Computed values

Within rev-vdW-DF2, CH3CH2CH2 surface species on an Al3Ti(110) slab with aluminum termination is found to have a shortest C–Al bond length between adsorbate and surface of 2.03 Å and an internal C-C bond length of the adsorbate of 1.53 Å.
Within r²SCAN, In-site Sn complexed with added H near the boundary between amorphous Al2O3 and the (001) face of bixbyite In2O3 (3.7 Å into the bixbyite In2O3 from interface 1) (remark: one site in one model; not checked against measurements) is found to have an energy released on capturing an isolated hydrogen atom from vacuum (EF − EV = 0 in bixbyite In2O3) of 3.79 eV, an energy gain on capture of a neutral H atom from vacuum (Fermi level at the gap centre of In2O3 in the bixbyite structure, positive if exothermic) of 2.96 eV and a BE w.r.t. free H atom (positive = bound, EF at bixbyite In2O3 CB edge) of 2.12 eV.